Calculations on Pt at the coincidence interface of Ru(0001) with O-terminated α-quartz SiO2(0001) (substituting on the most compressed Ru site, one solute atom per 0.82 nm², matched at 13:4 surface cells, rotated by 13.9°, SiO2 strained by -0.9% and -0.9%) with r²SCAN (remark: not checked against measurements; an idealized interface, with no sites tried inside the SiO2) yield a segregation energy from a substitutional site in bulk Ru (negative if bound) of 0.07 eV.